DFT results

compound; space group; system; functional; remark; minimum swap energy ΔE_swap over pairs of unlike atoms [eV]
tetragonal Cu1 Mn1 Rb1 Te2; I-4m2, No. 119; -; r²SCAN+rVV10; -; 0.31
half-Heusler ErPdSb; -; -; r²SCAN; another defect is cheaper; 6.73
tetragonal Fe3 Ni12 V1; P4/mmm, No. 123; -; r²SCAN; -; 0.52
cubic Cu3 Sb4 Sc3; I-43d, No. 220; elements: metals; r²SCAN; another defect is cheaper; 3.60
chalcopyrite silver aluminum selenide; I-42d, No. 122; -; r²SCAN+rVV10; -; 1.83
zinc metagermanate ilmenite; -; -; r²SCAN; -; 1.66
D022 VPd3; -; -; r²SCAN; -; 0.50
orthorhombic Ir1 Mg1 Y1; Pnma, No. 62; -; r²SCAN; -; 1.12